Computed values

cubic Ta₃VMn₄Co₈ in Pm3̄m by optB86b-vdW → magnetic moment per atom 1.45 μB/atom
rhombohedral ZnRhF₆ in R3̄ by optPBE-vdW → magnetic moment per atom 0.12 μB/atom